Computed values

bilayer of WSSe (Se-W-S from the bottom) on MoSe2 midway between AbA BcB and AbA CaC stacking, atomic planes listed from the bottom, A/B/C for anions, layers strained to share one in-plane unit cell by LDA (remark: not checked against measurements) => relative energy with respect to AbA BcB stacking 16.78 meV per unit cell, vertical distance between the nearest atomic planes of adjacent layers 3.234 angstrom, electrostatic potential of the top vacuum region relative to the bottom one -652.5 mV
HfO2:Be (Pca2₁, 9.38% cation-site substitution, 4.69% of O sites vacant for charge balance), zero pressure, one Hf29Be3O61 SQS by r2SCAN+rVV10 (remark: the polar phase is strongly distorted; a more distorted form of the stress-free polar phase is lower) => average low-frequency dielectric constant at constant strain 22.0, long-axis (a) static dielectric constant, strain-clamped 19.0, constant-strain static dielectric constant, b-axis component 22.1, ε33^S (static, polar axis c) 25.0
Ir(111) surface with a 1/4 ML (2×2) oxygen overlayer in fcc hollow sites, surface Ir atom (bonded to 9 Ir, and to O of the adsorbate; 1.2 Å below the adsorbate-free surface's top heavy atom) beside intact adsorbed Mo(CO)6, θ = 0.98 nm⁻² by r2SCAN ΔSCF on r2SCAN+rVV10 geometries (remark: its lab check passed, but had no case like this; partly dissociated, with a bond stretched by over 18%; at best metastable, as a reacted form is lower; a bond of the surface opens) => Ir 4f7/2 binding energy (referenced to the Fermi level, calibrated to one measured line) 60.39 eV, binding energy offset of the iridium 4f7/2 photoemission peak from the substrate's own peak -0.42 eV, initial-state Ir 4f7/2 chemical shift referenced to the substrate signal -0.42 eV, final-state term of ΔEB(Ir 4f7/2) relative to the substrate peak 0.00 eV
gas-phase dissociative electron attachment e⁻ + butyrolactone → C4H5O2 (SMILES O=C1[CH]CCO1) + H⁻, parent molecule: γ-butyrolactone by r2SCAN-D4//ωB97X-D3(BJ) (remark: not checked against measurements) => minimum energy thermochemically required for the reaction at 0 K 3.08 eV
otherwise H-covered Si(001)-2×1, with one As atom just under the site, reaction Ge2H6(g) → GeH3* + GeH3* (dissociative adsorption) at the two atoms of one dimer (bare Si and bare Si), 2.36 nm² cell by r2SCAN+rVV10 => product Ge–Si distance for the shorter of the two bonds formed in the reaction 2.37 angstrom, larger of the two new germanium–silicon bond lengths in the product structure 2.38 angstrom
W(110) (clean) vs. a-Al2O3 (7.2 OH nm⁻²), initial uptake of tetrakis(dimethylamido)hafnium after the inhibitor acetic acid (100 Pa; a layer with a one-molecule gap in each cell wherever it stays), under 10 Pa of precursor by transition-state theory on optB88-vdW//r2SCAN+rVV10 (no better than guessing on published processes) (remark: r2SCAN+rVV10 missed its lab check on sticking probabilities; first steps on ideal surfaces, not a film's selectivity; one patch of a glass that a learned potential made; the slab has a lower form; this approach missed its lab check on selectivity; uptake on Al2O3 may be too low; uptake on W(110) is rough) => base-10 logarithm of the uptake rate on W(110) relative to Al2O3 at 150 °C -11.3, base-10 logarithm of the uptake rate on W(110) relative to Al2O3 at 250 °C -9.3
thermal RhSi ALD (pulse order: Rh(CH2CHCH2)3 → SiHCl3 → H2, substrate: Si-terminated RhSi(011), prototype: MnP, axes: b < a < c), doses: 10 Pa for 2 s then 100 Pa for 10 s then 100 Pa for 10 s, with 5 s purges by a mean-field microkinetic model on RPBE//rev-vdW-DF2 (worse than guessing on published processes) (remark: this model missed its lab check; growth from the precursor alone may be false; the precursor already loosens a ligand as it lands; the model has no sink for the precursor's carbon, so any that stays limits growth; unlimited, CVD-like growth from an endless supply of gas, with solid C favoured) => net Rh deposition per ALD cycle at 400 °C 0.54 atoms/nm², net Si deposition per ALD cycle at 400 °C 0.54 atoms/nm²
gas-phase reaction GeMe3(NEt2) → GeMe3 + NEt2 by a collision-limit estimate on CCSD(T)//PBE0-D3(BJ) (remark: not checked against measurements) => upper-limit estimate of log10(k∞ / s⁻¹) at T = 200 °C -15.7, upper-limit estimate of log10(k∞ / s⁻¹) at T = 300 °C -9.5, upper-limit estimate of log10(k∞ / s⁻¹) at T = 400 °C -5.2
H interstitial near the amorphous Al2O3/amorphous SiO2 interface, depth of 3.6 Å in amorphous SiO2 from interface 2, 1 O neighbor(s) in charge state +1, 1 Si neighbor(s) in charge state -1 by HISS (remark: one site in one model; shallow levels aren't counted) => lowest-formation-energy charge state with the Fermi level at the valence band edge of amorphous Al2O3 1 e, equilibrium charge state at EF = EC in a-Al2O3 -1 e
carbon (C) [Fd-3m, cubic], cleavage fracture on (110) planes, 2.52 Å × 7.12 Å simulation cell, separated along a stepped cut by HSE06 on r2SCAN geometries (remark: not checked against measurements) => relaxed cleavage energy (sum over both faces, most stable structure found in r2SCAN) 10.86 J/m^2
a-In-Ga-O (cation ratio In:Ga = 3:1), O atom (bonded to 2 In and 1 Ga; 3.47 Å from the defect) at an O vacancy (charge +2; the missing O was bonded to 2 In and 1 Ga; nearest metals In at 2.5 Å, In at 2.6 Å, Ga at 2.9 Å, Ga at 3.1 Å and In at 3.5 Å) by LAK on r2SCAN geometries (remark: such values missed their lab check; a learned potential made the glass) => ¹⁷O C_Q 5.16 MHz
Si–O bond cleavage in Si(OH)F2-OSiH3 (a cluster model of SiO2) by H2SO4 in aqueous solution, associative route in 1 M pre-associated etchant with 3 extra explicit solvent waters by LC-ωPBE-D3(BJ)/SMD//B3LYP-D4 (remark: this method missed its lab check) => ΔG(separated reactants → reactant complex) at 25 °C 19.0 kJ/mol, first transition-state free energy referenced to the reactants at infinite separation (silicon–oxygen bond formation, 25 °C) 41.7 kJ/mol, G(first intermediate, adduct) − G(separated reactants) at 25 °C 36.5 kJ/mol, relative free energy at 25 °C of the adduct formed as the second intermediate, with the sum of the isolated reactants set to zero 66.3 kJ/mol, free energy of the third transition state (Si-O bond breaking) with respect to the isolated reactants at 25 °C 75.2 kJ/mol, G(product complex) − G(separated reactants) at 25 °C 47.1 kJ/mol